SrIr4Zn8 (I4/mmm)
functional: DFT-r2SCAN
density: 11.06 g/cm3
energy relative to the most stable decomposition products: 15 meV atom⁻¹
cohesive energy: 3.56 eV atom⁻¹
electronic density of states at the Fermi level N(EF): 0.35 per eV per atom

Ga2HfSe2S2 (R3m)
functional: DFT-r2SCAN
density: 5.19 g/cm3
energy relative to the most stable decomposition products: 6 meV atom⁻¹
cohesive energy: 4.45 eV atom⁻¹

Ac2C3 (I-43d)
functional: DFT-r2SCAN
density: 8.39 g/cm3
energy relative to the most stable decomposition products: 93 meV atom⁻¹
cohesive energy: 6.12 eV atom⁻¹
electronic density of states at the Fermi level N(EF): 0.43 per eV per atom

Tl13Sb5O2 (P-1)
functional: r²SCAN+rVV10
density: 9.48 g/cm3
energy relative to the most stable decomposition products: 19 meV atom⁻¹
cohesive energy: 2.76 eV atom⁻¹
electronic density of states at the Fermi level N(EF): 0.12 per eV per atom

NaBaCoWO6 (F-43m), no spin
functional: DFT-r2SCAN
density: 7.19 g/cm3
cohesive energy: 5.48 eV atom⁻¹

NaSrAlH2F4 (P321)
functional: r²SCAN+rVV10
density: 3.12 g/cm3
energy relative to the most stable decomposition products: 40 meV atom⁻¹
cohesive energy: 4.37 eV atom⁻¹

DyPaO4 (I4_1/a)
functional: DFT-r2SCAN
density: 9.81 g/cm3
energy relative to the most stable decomposition products: 12 meV atom⁻¹

ZrSb2 (Pnma)
functional: DFT-r2SCAN
density: 7.63 g/cm3
energy relative to the most stable decomposition products: 7 meV atom⁻¹
cohesive energy: 4.22 eV atom⁻¹
electronic density of states at the Fermi level N(EF): 0.18 per eV per atom

HfTi2HgC2Bi (R3m)
functional: DFT-r2SCAN
density: 10.25 g/cm3
energy relative to the most stable decomposition products: 38 meV atom⁻¹
cohesive energy: 5.50 eV atom⁻¹
electronic density of states at the Fermi level N(EF): 0.49 per eV per atom

Mn3Nb8O16 (Pmna)
functional: r²SCAN+U
density: 5.84 g/cm3
energy relative to the most stable decomposition products: 37 meV atom⁻¹
electronic density of states at the Fermi level N(EF): 0.21 per eV per atom

NH4Mo6S12·3NH3 (P1)
functional: r²SCAN+rVV10
density: 3.43 g/cm3
energy relative to the most stable decomposition products: 6 meV atom⁻¹
cohesive energy: 4.17 eV atom⁻¹
electronic density of states at the Fermi level N(EF): 0.16 per eV per atom

Li2CaS2 (P-3m1)
functional: r²SCAN+rVV10
density: 2.14 g/cm3
energy relative to the most stable decomposition products: 5 meV atom⁻¹
cohesive energy: 4.22 eV atom⁻¹

Sc4InN5 (I4/m)
functional: DFT-r2SCAN
density: 5.21 g/cm3
energy relative to the most stable decomposition products: 59 meV atom⁻¹
cohesive energy: 5.95 eV atom⁻¹

Cu5Sn4 (C2/m)
functional: DFT-r2SCAN
density: 8.34 g/cm3
energy relative to the most stable decomposition products: 31 meV atom⁻¹
cohesive energy: 3.58 eV atom⁻¹
electronic density of states at the Fermi level N(EF): 0.31 per eV per atom

V2O5 (Pnma)
functional: DFT-r2SCAN
density: 3.35 g/cm3
energy relative to the most stable decomposition products: 24 meV atom⁻¹
cohesive energy: 5.82 eV atom⁻¹
experiment: V2O5 (Pmmn): density = 3.357 g/cm³, cohesive energy = 5.68 eV per atom (atomization enthalpy at 298 K, from measured heats, thermochemical cycle)

Hf3N (R-3m)
functional: DFT-r2SCAN
density: 13.25 g/cm3
energy relative to the most stable decomposition products: 79 meV atom⁻¹
cohesive energy: 6.94 eV atom⁻¹
electronic density of states at the Fermi level N(EF): 0.83 per eV per atom

SrBi2Se4 (Pnma)
functional: r²SCAN+rVV10
density: 6.59 g/cm3
energy relative to the most stable decomposition products: 4 meV atom⁻¹
cohesive energy: 3.53 eV atom⁻¹

Sr8Ti7SiO24 (P4/m)
functional: DFT-r2SCAN
density: 5.16 g/cm3
cohesive energy: 6.40 eV atom⁻¹

BaThAlP3 (Cmcm)
functional: DFT-r2SCAN
density: 4.98 g/cm3
energy relative to the most stable decomposition products: 25 meV atom⁻¹
cohesive energy: 4.92 eV atom⁻¹

Hf2Zr2C3Bi2 (P-3m1)
functional: DFT-r2SCAN
density: 9.97 g/cm3
cohesive energy: 6.60 eV atom⁻¹
electronic density of states at the Fermi level N(EF): 0.16 per eV per atom

Sr4AgO6 (C2/c)
functional: DFT-r2SCAN
density: 5.51 g/cm3
cohesive energy: 4.67 eV atom⁻¹

niobium digermanide (I4/mmm)
functional: DFT-r2SCAN
density: 8.10 g/cm3
energy relative to the most stable decomposition products: 85 meV atom⁻¹
cohesive energy: 4.96 eV atom⁻¹
electronic density of states at the Fermi level N(EF): 0.29 per eV per atom
experiment: NbGe2 (CrSi2 type, P6222): density = 8.295 g/cm³ (X-ray density)

FeSbO3 (R-3)
functional: r²SCAN+U
density: 4.69 g/cm3
energy relative to the most stable decomposition products: 31 meV atom⁻¹

Hf5TiTe4 (Cmmm)
functional: r²SCAN+D4
density: 9.70 g/cm3
energy relative to the most stable decomposition products: 21 meV atom⁻¹
electronic density of states at the Fermi level N(EF): 0.46 per eV per atom